DFT results

Calculations on an H atom (neighbours Zn at 1.64 Å (which has 3 O), In at 2.06 Å (6 O); nearest O at 2.56 and 2.63 Å; H at 2.09 Å) at an O vacancy holding two H (charge 0; as two H on metals; the missing O was bonded to 3 In and 1 Zn; nearest metals In at 2.2 Å, Zn at 2.2 Å, In at 2.3 Å, In at 2.5 Å and Ga at 3.2 Å) in amorphous In-Ga-Zn oxide (In:Ga:Zn = 4:1:1) with HSE06 on r²SCAN geometries (remark: such values missed their lab check, which had only other elements; a learned potential made the glass) yield a ²H quadrupole coupling constant C_Q of 0.049 MHz and an EFG tensor asymmetry of 0.50.

Calculations on an H atom (neighbours In at 1.82 Å (which has 5 O), Zn at 2.10 Å (4 O); nearest O at 2.61 and 2.80 Å) at an O vacancy holding one H (charge -1; as H on metal; the missing O was bonded to 1 In and 3 Zn; nearest metals Zn at 2.2 Å, Zn at 2.2 Å, Zn at 2.2 Å, In at 2.3 Å and Zn at 2.7 Å) in indium zinc oxide (amorphous, 1 In per 1 Zn) with r2SCAN (remark: such values missed their lab check, which had only other elements; a learned potential made the glass; it may ionize in a larger cell; metals trap two of the electrons, and in HSE06 such forms are almost never as stable as charge +1) yield a ²H quadrupole coupling constant C_Q of 0.048 MHz and an EFG tensor asymmetry of 0.13.

Calculations on an H atom (neighbours Zn at 1.65 Å (which has 3 O), Zn at 1.72 Å (3 O); nearest O at 2.84 and 2.85 Å) at interstitial H (charge -1; as H on metal; nearest metals Zn at 1.7 Å, Zn at 1.7 Å, Zn at 3.2 Å, Ga at 3.3 Å and Ga at 3.3 Å) in gallium zinc oxide (amorphous, 1 Ga per 1 Zn) with HSE06 on r²SCAN geometries (remark: such values missed their lab check, which had only other elements; a learned potential made the glass; usually not the lowest form at this charge) yield a ²H quadrupole coupling constant C_Q of 0.061 MHz and an EFG tensor asymmetry of 0.52.

Calculations on an H atom (neighbours Ga at 1.67 Å (which has 4 O), Ga at 1.90 Å (4 O); nearest O at 2.28 and 2.36 Å) at an O vacancy holding two H (charge 0; as two H on metals; the missing O was bonded to 3 Ga; nearest metals Ga at 2.0 Å, Ga at 2.1 Å, Ga at 2.5 Å, Ga at 3.4 Å and In at 3.5 Å) in amorphous In-Ga oxide (In:Ga = 1:5) with r2SCAN (remark: such values missed their lab check, which had only other elements; a learned potential made the glass) yield a ²H quadrupole coupling constant C_Q of 0.047 MHz and an EFG tensor asymmetry of 0.62.

Calculations on an H atom (of a hydroxyl; nearest O at 0.990 and 1.73 Å; its O has Ga at 1.89 Å (which has 4 O), In at 2.14 Å (4 O)) at an O vacancy holding two H (charge +2; as one H on metal and a hydroxyl; the missing O was bonded to 1 In and 2 Ga; nearest metals Ga at 1.8 Å, In at 2.2 Å, Ga at 2.5 Å, Ga at 3.4 Å and Ga at 3.8 Å) in amorphous In-Ga-Zn-O (In:Ga:Zn = 2:3:1) with r2SCAN (remark: such values missed their lab check, which had only other elements; a learned potential made the glass) yield a ²H quadrupole coupling constant C_Q of 0.216 MHz and an EFG tensor asymmetry of 0.08.

Calculations on an H atom (neighbours In at 1.97 Å (which has 5 O), In at 1.97 Å (5 O); nearest O at 2.57 and 2.58 Å) at an O vacancy holding one H (charge -1; as H on metal; the missing O was bonded to 3 In and 1 Zn; nearest metals In at 2.0 Å, In at 2.1 Å, Zn at 2.4 Å, Zn at 3.2 Å and Zn at 3.2 Å) in amorphous In-Ga-Zn-O (In:Ga:Zn = 2:1:3) with LAK on r²SCAN geometries (remark: such values missed their lab check, which had only other elements; a learned potential made the glass; it may ionize in a larger cell; metals trap two of the electrons, and in HSE06 such forms are almost never as stable as charge +1; includes a lasting rearrangement of the glass) yield a ²H quadrupole coupling constant C_Q of 0.056 MHz and an EFG tensor asymmetry of 0.15.

With HSE06 on r²SCAN geometries, we obtain for an H atom (neighbours In at 1.77 Å (which has 5 O), In at 1.90 Å (5 O); nearest O at 2.20 and 2.55 Å) at interstitial H (charge -1; as H on metal; nearest metals In at 1.8 Å, In at 1.9 Å, In at 2.8 Å, Ga at 3.1 Å and In at 3.5 Å) in amorphous In-Ga-Zn-O (In:Ga:Zn = 5:1:6) (remark: such values missed their lab check, which had only other elements; a learned potential made the glass; usually not the lowest form at this charge; includes a lasting rearrangement of the glass) a ²H quadrupole coupling constant C_Q of 0.068 MHz and an EFG tensor asymmetry of 0.30.

Calculations on an H atom (of a hydroxyl; nearest O at 0.994 and 1.71 Å; its O has Ga at 2.02 Å (which has 6 O), In at 2.26 Å (5 O), In at 2.35 Å (7 O)) at interstitial H (charge -1; as a hydroxyl; nearest metals Ga at 2.3 Å, Ga at 2.5 Å, In at 2.5 Å, Ga at 2.9 Å and In at 3.0 Å) in indium gallium oxide (amorphous, 1 In per 2 Ga) with LAK on r²SCAN geometries (remark: such values missed their lab check, which had only other elements; a learned potential made the glass; metals trap two of the electrons, and in HSE06 such forms are almost never as stable as charge +1; includes a lasting rearrangement of the glass) yield a ²H quadrupole coupling constant C_Q of 0.204 MHz and an EFG tensor asymmetry of 0.08.

With r2SCAN, we obtain for an H atom (neighbours Zn at 1.63 Å (which has 3 O), In at 1.88 Å (5 O); nearest O at 2.56 and 2.63 Å) at an O vacancy holding one H (charge +1; as H on metal; the missing O was bonded to 3 In and 1 Zn; nearest metals In at 1.8 Å, Zn at 2.0 Å, In at 2.2 Å, Ga at 3.5 Å and Zn at 3.7 Å) in amorphous In-Ga-Zn-O (In:Ga:Zn = 2:1:2) (remark: such values missed their lab check, which had only other elements; a learned potential made the glass; includes a lasting rearrangement of the glass) a ²H quadrupole coupling constant C_Q of 0.082 MHz and an EFG tensor asymmetry of 0.23.

Calculations on an H atom (of a hydroxyl; nearest O at 0.987 and 1.73 Å; its O has Zn at 2.01 Å (which has 4 O), Zn at 2.04 Å (4 O), Zn at 2.24 Å (5 O)) at interstitial H (charge -1; as a hydroxyl; nearest metals Zn at 2.3 Å, Zn at 2.3 Å, Ga at 2.4 Å, Zn at 2.4 Å and Zn at 2.6 Å) in amorphous Ga-Zn oxide (Ga:Zn = 1:5) with HSE06 on r²SCAN geometries (remark: such values missed their lab check, which had only other elements; a learned potential made the glass; it may ionize in a larger cell; metals trap two of the electrons, and in HSE06 such forms are almost never as stable as charge +1) yield a ²H quadrupole coupling constant C_Q of 0.224 MHz and an EFG tensor asymmetry of 0.09.

Calculations on an H atom (neighbours Zn at 1.82 Å (which has 4 O), In at 1.96 Å (5 O); nearest O at 2.61 and 2.70 Å) at interstitial H (charge -1; as H on metal; nearest metals Zn at 1.8 Å, In at 2.0 Å, Zn at 2.8 Å, Zn at 3.0 Å and In at 3.0 Å) in amorphous In-Zn oxide (In:Zn = 1:2) with HSE06 on r²SCAN geometries (remark: such values missed their lab check, which had only other elements; a learned potential made the glass; usually not the lowest form at this charge) yield a ²H quadrupole coupling constant C_Q of 0.048 MHz and an EFG tensor asymmetry of 0.14.

With r2SCAN, we obtain for an H atom (of a hydroxyl; nearest O at 0.973 and 2.47 Å; its O has Ga at 1.93 Å (which has 4 O), Ga at 1.95 Å (4 O)) at an O vacancy with two H 3.4 and 5.8 Å away (charge +2; as one H on metal and a hydroxyl; the missing O was bonded to 2 Ga and 1 Zn; the metals nearest to the vacant site are Ga at 1.7 Å, Ga at 2.0 Å, Zn at 2.2 Å, Ga at 3.3 Å and Zn at 3.4 Å) in amorphous Ga-Zn oxide (Ga:Zn = 2:1) (remark: such values missed their lab check, which had only other elements; a learned potential made the glass; includes a lasting rearrangement of the glass) a ²H quadrupole coupling constant C_Q of 0.280 MHz and an EFG tensor asymmetry of 0.09.

With HSE06 on r²SCAN geometries, we obtain for an H atom (of a hydroxyl; nearest O at 0.965 and 2.67 Å; its O has Zn at 2.05 Å (which has 4 O), Zn at 2.12 Å (5 O), Zn at 2.13 Å (5 O)) at interstitial H (charge -1; as a hydroxyl; nearest metals Zn at 2.5 Å, Zn at 2.5 Å, In at 2.7 Å, Zn at 2.7 Å and Zn at 2.8 Å) in amorphous In-Ga-Zn oxide (In:Ga:Zn = 1:1:4) (remark: such values missed their lab check, which had only other elements; a learned potential made the glass; metals trap two of the electrons, and in HSE06 such forms are almost never as stable as charge +1; includes a lasting rearrangement of the glass) a ²H quadrupole coupling constant C_Q of 0.308 MHz and an EFG tensor asymmetry of 0.02.

Calculations on an H atom (neighbours In at 1.92 Å (which has 5 O), In at 2.14 Å (6 O); nearest O at 2.52 and 2.58 Å) at an O vacancy holding one H (charge +1; as H on metal; the missing O was bonded to 3 In and 1 Ga; nearest metals In at 2.1 Å, Ga at 2.2 Å, In at 2.2 Å, In at 2.5 Å and In at 3.4 Å) in indium gallium oxide (amorphous, 3 In per 1 Ga) with HSE06 on r²SCAN geometries (remark: such values missed their lab check, which had only other elements; a learned potential made the glass) yield a ²H quadrupole coupling constant C_Q of 0.030 MHz and an EFG tensor asymmetry of 0.62.

Calculations on an H atom (neighbours In at 1.78 Å (which has 5 O), In at 2.03 Å (4 O); nearest O at 2.54 and 2.55 Å) at an O vacancy with one H 3.6 Å away (charge -1; as H on metal; the missing O was bonded to 2 In and 1 Zn; the metals nearest to the vacant site are Zn at 1.4 Å, Ga at 1.5 Å, In at 2.4 Å, Zn at 2.9 Å and Zn at 3.5 Å) in amorphous InGaZnO4 generated with a cooling rate of 3 K/ps with LAK on r²SCAN geometries (remark: such values missed their lab check, which had only other elements; a learned potential made the glass; metals trap two of the electrons, and in HSE06 such forms are almost never as stable as charge +1) yield a ²H quadrupole coupling constant C_Q of 0.054 MHz and an EFG tensor asymmetry of 0.49.

Calculations on an H atom (of a hydroxyl; nearest O at 1.004 and 2.71 Å; its O has Ga at 1.98 Å (which has 5 O), In at 2.11 Å (6 O), In at 2.22 Å (6 O); H at 1.287 Å) at two interstitial H from a split H2 (charge 0; as one H on metal and a hydroxyl; the metals nearest to either H are In at 1.7 Å, Ga at 2.5 Å, In at 2.7 Å, In at 2.8 Å and In at 3.0 Å) in indium gallium oxide (amorphous, 2 In per 1 Ga) with HSE06 on r²SCAN geometries (remark: such values missed their lab check, which had only other elements; a learned potential made the glass) yield a ²H quadrupole coupling constant C_Q of 0.199 MHz and an EFG tensor asymmetry of 0.01.

Calculations on an H atom (of a hydroxyl; nearest O at 1.018 and 1.55 Å; its O has In at 2.10 Å (which has 5 O), In at 2.23 Å (5 O), In at 2.36 Å (6 O)) at an O vacancy holding two H (charge +2; as one H on metal and a hydroxyl; the missing O was bonded to 2 In and 1 Zn; nearest metals Zn at 1.9 Å, In at 2.3 Å, In at 2.5 Å, Zn at 2.7 Å and In at 3.4 Å) in indium zinc oxide (amorphous, 5 In per 1 Zn) with r2SCAN (remark: such values missed their lab check, which had only other elements; a learned potential made the glass) yield a ²H quadrupole coupling constant C_Q of 0.153 MHz and an EFG tensor asymmetry of 0.08.

With r2SCAN, we obtain for an H atom (neighbours In at 1.91 Å (which has 6 O), In at 1.98 Å (5 O); nearest O at 2.51 and 2.57 Å) at interstitial H (charge -1; as H on metal; nearest metals In at 1.9 Å, In at 2.0 Å, In at 2.8 Å, In at 3.3 Å and In at 3.6 Å) in In2O3 in the amorphous state (remark: such values missed their lab check, which had only other elements; a learned potential made the glass; usually not the lowest form at this charge) a ²H quadrupole coupling constant C_Q of 0.037 MHz and an EFG tensor asymmetry of 0.64.

With r2SCAN, we obtain for an H atom (neighbours Ga at 1.66 Å (which has 4 O), In at 2.28 Å (5 O); nearest O at 2.55 and 2.75 Å) at an O vacancy holding one H (charge +1; as H on metal; the missing O was bonded to 2 In and 1 Ga; nearest metals Ga at 1.7 Å, In at 2.2 Å, In at 2.3 Å, In at 3.6 Å and In at 3.7 Å) in indium gallium oxide (amorphous, 1 In per 1 Ga) (remark: such values missed their lab check, which had only other elements; a learned potential made the glass) a ²H quadrupole coupling constant C_Q of 0.053 MHz and an EFG tensor asymmetry of 0.15.

With LAK on r²SCAN geometries, we obtain for an H atom (neighbours Zn at 1.63 Å (which has 3 O), In at 1.87 Å (5 O), In at 2.29 Å (5 O); nearest O at 2.44 and 2.55 Å) at interstitial H (charge -1; as H on metal; nearest metals Zn at 1.6 Å, In at 1.9 Å, In at 2.3 Å, Zn at 3.0 Å and Zn at 3.5 Å) in amorphous In-Ga-Zn-O (In:Ga:Zn = 3:1:1) (remark: such values missed their lab check, which had only other elements; a learned potential made the glass; usually not the lowest form at this charge) a ²H quadrupole coupling constant C_Q of 0.068 MHz and an EFG tensor asymmetry of 0.54.

Calculations on an H atom (neighbours Ga at 1.61 Å (which has 3 O), Zn at 1.73 Å (3 O); nearest O at 2.39 and 2.66 Å) at an O vacancy holding two H (charge 0; as two H on metals; the missing O was bonded to 2 Ga and 1 Zn; nearest metals Ga at 1.7 Å, Ga at 1.9 Å, Zn at 2.0 Å, Ga at 3.0 Å and Ga at 3.2 Å) in gallium zinc oxide (amorphous, 5 Ga per 1 Zn) with LAK on r²SCAN geometries (remark: such values missed their lab check, which had only other elements; a learned potential made the glass) yield a ²H quadrupole coupling constant C_Q of 0.103 MHz and an EFG tensor asymmetry of 0.04.

Calculations on an H atom (of a hydroxyl; nearest O at 0.973 and 2.35 Å; its O has Zn at 1.99 Å (which has 4 O), In at 2.24 Å (4 O), In at 2.44 Å (6 O)) at interstitial H (charge -1; as a hydroxyl; nearest metals Zn at 2.4 Å, In at 2.7 Å, In at 2.8 Å, In at 2.8 Å and Ga at 3.4 Å) in amorphous In-Ga-Zn-O (In:Ga:Zn = 4:2:3) with r2SCAN (remark: such values missed their lab check, which had only other elements; a learned potential made the glass; it may ionize in a larger cell; metals trap two of the electrons, and in HSE06 such forms are almost never as stable as charge +1; includes a lasting rearrangement of the glass) yield a ²H quadrupole coupling constant C_Q of 0.280 MHz and an EFG tensor asymmetry of 0.03.

Calculations on an H atom (neighbours In at 1.86 Å (which has 4 O), In at 2.02 Å (5 O); nearest O at 2.75 and 2.78 Å) at an O vacancy holding two H (charge 0; as two H on metals; the missing O was bonded to 2 In, 1 Ga and 1 Zn; nearest metals In at 2.0 Å, In at 2.2 Å, Ga at 2.3 Å, Zn at 2.8 Å and Ga at 3.3 Å) in amorphous In-Ga-Zn-O (In:Ga:Zn = 3:1:2) with r2SCAN (remark: such values missed their lab check, which had only other elements; a learned potential made the glass; includes a lasting rearrangement of the glass) yield a ²H quadrupole coupling constant C_Q of 0.055 MHz and an EFG tensor asymmetry of 0.20.

With r2SCAN, we obtain for an H atom (of a hydroxyl; nearest O at 0.983 and 1.80 Å; its O has Zn at 1.95 Å (which has 5 O), In at 2.10 Å (6 O)) at interstitial H (charge +1; as a hydroxyl; nearest metals Zn at 2.3 Å, In at 2.6 Å, Ga at 2.8 Å, Zn at 2.9 Å and Ga at 2.9 Å) in amorphous In-Ga-Zn-O (In:Ga:Zn = 1:3:2) (remark: such values missed their lab check, which had only other elements; a learned potential made the glass; includes a lasting rearrangement of the glass) a ²H quadrupole coupling constant C_Q of 0.236 MHz and an EFG tensor asymmetry of 0.09.

With HSE06 on r²SCAN geometries, we obtain for an H atom (of a hydroxyl; nearest O at 0.986 and 1.91 Å; its O has Zn at 2.09 Å (which has 4 O), In at 2.19 Å (6 O), In at 2.34 Å (6 O)) at interstitial H (charge +1; as a hydroxyl; nearest metals Zn at 2.4 Å, Zn at 2.4 Å, Zn at 2.6 Å, In at 2.6 Å and In at 2.9 Å) in indium zinc oxide (amorphous, 1 In per 3 Zn) (remark: such values missed their lab check, which had only other elements; a learned potential made the glass) a ²H quadrupole coupling constant C_Q of 0.237 MHz and an EFG tensor asymmetry of 0.04.

Calculations on an H atom (neighbours Zn at 1.64 Å (which has 3 O), Ga at 1.72 Å (4 O); nearest O at 2.50 and 2.55 Å) at an O vacancy holding one H (charge +1; as H on metal; the missing O was bonded to 1 In, 1 Ga and 1 Zn; nearest metals Ga at 1.8 Å, Zn at 1.9 Å, In at 2.3 Å, Ga at 3.2 Å and Ga at 3.5 Å) in amorphous In-Ga-Zn-O (In:Ga:Zn = 3:2:1) with r2SCAN (remark: such values missed their lab check, which had only other elements; a learned potential made the glass) yield a ²H quadrupole coupling constant C_Q of 0.084 MHz and an EFG tensor asymmetry of 0.11.

Calculations on an H atom (neighbours In at 1.84 Å (which has 5 O), Ga at 1.89 Å (5 O); nearest O at 2.35 and 2.48 Å) at interstitial H (charge -1; as H on metal; nearest metals In at 1.8 Å, Ga at 1.9 Å, Ga at 2.7 Å, Ga at 3.2 Å and In at 3.2 Å) in amorphous In-Ga-Zn oxide (In:Ga:Zn = 2:1:1) with HSE06 on r²SCAN geometries (remark: such values missed their lab check, which had only other elements; a learned potential made the glass; the structure isn't a minimum in HSE06; usually not the lowest form at this charge; includes a lasting rearrangement of the glass) yield a ²H quadrupole coupling constant C_Q of 0.062 MHz and an EFG tensor asymmetry of 0.25.

Calculations on an H atom (neighbours Zn at 1.67 Å (which has 4 O), In at 1.86 Å (5 O); nearest O at 2.49 and 2.67 Å) at interstitial H (charge -1; as H on metal; nearest metals Zn at 1.7 Å, In at 1.9 Å, In at 2.7 Å, In at 3.1 Å and In at 3.2 Å) in indium zinc oxide (amorphous, 2 In per 1 Zn) with r2SCAN (remark: such values missed their lab check, which had only other elements; a learned potential made the glass; usually not the lowest form at this charge) yield a ²H quadrupole coupling constant C_Q of 0.065 MHz and an EFG tensor asymmetry of 0.29.

With LAK on r²SCAN geometries, we obtain for an H atom (of a hydroxyl; nearest O at 1.062 and 1.41 Å; its O has Ga at 1.85 Å (which has 4 O), Ga at 1.87 Å (5 O)) at interstitial H (charge -1; as a hydroxyl; nearest metals Ga at 2.3 Å, Ga at 2.5 Å, Ga at 2.5 Å, Ga at 2.9 Å and In at 3.3 Å) in amorphous In-Ga-Zn-O (In:Ga:Zn = 1:4:1) (remark: such values missed their lab check, which had only other elements; a learned potential made the glass; metals trap two of the electrons, and in HSE06 such forms are almost never as stable as charge +1; includes a lasting rearrangement of the glass) a ²H quadrupole coupling constant C_Q of 0.083 MHz and an EFG tensor asymmetry of 0.29.

Calculations on an H atom (of a hydroxyl; nearest O at 0.974 and 2.00 Å; its O has Ga at 1.94 Å (which has 3 O), Ga at 1.99 Å (5 O)) at interstitial H (charge -1; as a hydroxyl; nearest metals Ga at 2.3 Å, Ga at 2.5 Å, Ga at 2.5 Å, Zn at 3.0 Å and Zn at 3.5 Å) in gallium zinc oxide (amorphous, 1 Ga per 2 Zn) with HSE06 on r²SCAN geometries (remark: such values missed their lab check, which had only other elements; a learned potential made the glass; metals trap two of the electrons, and in HSE06 such forms are almost never as stable as charge +1) yield a ²H quadrupole coupling constant C_Q of 0.267 MHz and an EFG tensor asymmetry of 0.10.

Calculations on an H atom (neighbours Ga at 1.61 Å (which has 3 O), In at 2.00 Å (5 O); nearest O at 2.59 and 2.68 Å) at an O vacancy holding one H (charge +1; as H on metal; the missing O was bonded to 1 In and 2 Ga; nearest metals Ga at 1.9 Å, In at 2.1 Å, Ga at 2.4 Å, Zn at 2.8 Å and In at 3.6 Å) in amorphous In-Ga-Zn oxide (In:Ga:Zn = 1:2:1) with HSE06 on r²SCAN geometries (remark: such values missed their lab check, which had only other elements; a learned potential made the glass) yield a ²H quadrupole coupling constant C_Q of 0.076 MHz and an EFG tensor asymmetry of 0.33.

Calculations on an H atom (neighbours Ga at 1.79 Å (which has 4 O), Zn at 2.03 Å (4 O), In at 2.20 Å (5 O); nearest O at 2.51 and 2.55 Å) at an O vacancy holding one H (charge +1; as H on metal; the missing O was bonded to 1 In, 1 Ga and 1 Zn; nearest metals Ga at 1.8 Å, Zn at 2.0 Å, In at 2.2 Å, In at 3.3 Å and In at 3.7 Å) in amorphous In-Ga-Zn-O (In:Ga:Zn = 10:1:1) with LAK on r²SCAN geometries (remark: such values missed their lab check, which had only other elements; a learned potential made the glass; the structure isn't a minimum in HSE06) yield a ²H quadrupole coupling constant C_Q of 0.042 MHz and an EFG tensor asymmetry of 0.56.